First-principles data

RbGa3 (I-4m2)
functional: PET-OMat-S (machine-learned potential)
average volume per atom: 26.0 A^3/atom

Li7Mg (P-6m2), neutral point defect V_{Li} (site 3 of 3), 48 atoms per supercell
functional: PBEsol
near-Fermi-level density of states (DOS, window half-width ≈ 0.4 eV): 0.457 states/eV per atom

YRu2Si2 (I4/mmm), (100)-oriented surface, 6.2-Å-thick slab
functional: PBE
near-Fermi-level density of states (DOS, window half-width ≈ 0.2 eV): 0.664 states/eV per atom

diamond cubic Si (Fd-3m)
functional: r2SCAN
highest Γ-point phonon frequency of the simulation cell: 518.6 cm-1

rock-salt LuS (Fm-3m), (001) surface, 21.2 Å film
functional: PBEsol
E_vac − E_F: 2.46 eV

NbNi3 (Pmmn), (100)-oriented surface, 4.2-Å-thick slab
functional: PBEsol
near-Fermi-level density of states (DOS, window half-width ≈ 0.2 eV): 0.936 states/eV per atom

ferroelectric LiNbO3, (11-20)-oriented surface, 5.1-Å-thick slab
functional: LDA
CBM depth below vacuum: 3.38 eV
lab value: LiNbO3 (R3c): electron affinity 1.5 eV

ordered Ge0.5Si0.5O2 (Pmn21), (100)-oriented surface, 4.2-Å-thick slab
functional: LDA
remark: doubtful: it includes the strain energy of another functional's geometry
surface energy γ: 2.73 J m⁻²

WMo3Se6Te2 (P3m1), neutral point defect W_{Se} (site 2 of 6), 36 atoms per supercell
functional: vdW-DF-cx
remark: doubtful: the moment doesn't fit the electron count, so bands are partly filled on this k-mesh
net magnetic moment of the simulation cell (spin only): 1.25 μ_B
highest spin moment of any atom: 0.639 μ_B

ordered Sn0.5Ge0.5 (F-43m)
functional: PBEsol
near-Fermi-level density of states (DOS, window half-width ≈ 0.4 eV): 0.061 states/eV per atom

NiCuO4 (Imma)
functional: r2SCAN
highest spin moment of any atom: 0.494 μ_B

HfCoSi (F-43m)
functional: PET-OMat-S (machine-learned potential)
G_VRH: 56.32 GPa
Young's modulus E in the Hill approximation: 149.5 GPa
elastic stiffness coefficient c11: 229.0 GPa
elastic stiffness coefficient c12: 101.9 GPa
elastic stiffness coefficient c44: 51.97 GPa
polycrystalline Poisson's ratio ν (Hill average): 0.327

CsCl-type AuZn, neutral point defect V_{Zn}, 32 atoms per supercell
functional: r2SCAN
near-Fermi-level density of states (DOS, window half-width ≈ 0.4 eV): 0.236 states/eV per atom

HfWC (P3m1)
functional: SevenNet-0 (machine-learned potential)
E_form: -0.45 eV/atom

rhombohedral LaOF (R-3m)
functional: HSE06@PBE
computed bandgap energy: 6.50 eV

Hg2AsI (R3m), (11-20)-oriented surface, 6.7-Å-thick slab
functional: PBE
E_vac − E_VBM: 5.39 eV

BiSb3Te6 (Pm), sheet, 1 layer
functional: LDA
CBM depth below vacuum: 4.48 eV

ordered CdS0.5Te0.5 (R3m), neutral point defect Te_{S} (site 1 of 2), 32-atom host supercell, chemical potentials taken from the elemental phases
functional: PBEsol
formation enthalpy: 0.45 eV

Ir3TeSe5 (Cm)
functional: PET-OMat-S (machine-learned potential)
G_VRH: 44.92 GPa
Young's modulus E in the Hill approximation: 115.6 GPa
highest Γ-point phonon frequency of the simulation cell: 237.4 cm-1
excess enthalpy over a mechanical mixture of C2/m IrTe2 and C2/m IrSe2: -2.331 meV atom⁻¹
polycrystalline Poisson's ratio ν (Hill average): 0.286
isotropic aggregate V_P: 3.931 km s⁻¹

wurtzite ZnO (P63mc), (10-10) surface, 5.6 Å film
functional: RPBE+D3
remark: doubtful: it includes the strain energy of another functional's geometry
surface energy γ: 1.15 J m⁻²

BaSrZrTiO6 (F-43m)
functional: PBE
electron band mass: 0.58 m₀

Y2Lu2O3S3 (Pm)
functional: PBEsol
E_form: -2.82 eV/atom

CoNiSi2As2 (R3m), (11-20) surface, 6.1 Å film
functional: LDA
E_vac − E_F: 4.93 eV

Ta3HfMn2Sb2 (Pm)
functional: SevenNet-l3i5 (machine-learned potential)
G_VRH: 36.16 GPa
Young's modulus E in the Hill approximation: 100.8 GPa
highest Γ-point phonon frequency of the simulation cell: 200.6 cm-1
excess enthalpy over a mechanical mixture of Pmm2 Ta3Mn3Sb2 and Pmm2 Ta3Hf3Sb2: -20.38 meV atom⁻¹